Simulation summary

Al2MgGeN4 (space group Pm), As_{N} (next to 1 Al, 1 Ge and 2 Mg), 1/16 substitution by HSE → computed widest DOS gap near the Fermi level EF 1.870 eV, computed energy separation between the highest filled and lowest empty states 1.870 eV
Sr2GeO4 (space group P2_1/c), Ru_{Ge}, 1/4 substitution by GGA-PBEsol → computed widest DOS gap near the Fermi level EF 2.048 eV, computed energy separation between the highest filled and lowest empty states 0.763 eV